Within RPBE on rescaled r2SCAN geometries, a freestanding (11-20) thin film (t = 1.13 nm) of MoP (molybdenum phosphide) (#187) (7 atomic layers thick, top surface covered by an ordered oxygen overlayer at 5.6 atoms nm⁻²) (remark: not checked against measurements) is found to have an adsorption energy per O atom relative to ½ O2 (negative = bound, no ZPE) of -3.19 eV.